Calculated properties

gaseous Sb(vinyl)Cl2⁺, doublet, cation of: dichloro(vinyl)antimony / ωB97X-D3(BJ) / distance between the central Sb atom and a coordinating C atom 2.105 Å / distance between the central Sb atom and a coordinating Cl atom 2.253 Å / bond angle ∠(C–Sb–Cl) 107 degrees / ∠Cl–Sb–Cl 106 degrees
gaseous SbMe2 / PBE0-D3(BJ) / Sb-C bond distance, center to ligand 2.160 Å / intrinsic atomic orbital charge on the central Sb 0.46 e / Bader partial charge on the Sb centre 0.70 e
gaseous SbPhCl2, name: dichloro(phenyl)antimony / ωB97X-D3(BJ) / distance between the central Sb atom and a coordinating C atom 2.110 Å / distance between the central Sb atom and a coordinating Cl atom 2.336 Å / bond angle ∠(C–Sb–Cl) 96 degrees / ∠Cl–Sb–Cl 96 degrees